Compound; Case; Method; Remark; Restoring force on Cl at 115.3 fs [eV/Å]
initially bare amorphous InGaZnO₄, then with 1.7 HCl per nm² added; recoil ejection of Cl from the surface, PKA: Cl with 1 Cl–Ga bond to the surface, depth from topmost atom: 0.61 Å, E_PKA = 5.158 eV, direction: outward normal, cell: 1.16 nm², temperature: 0 K, one trajectory; r²SCAN molecular dynamics; a learned potential made the glass; 0.15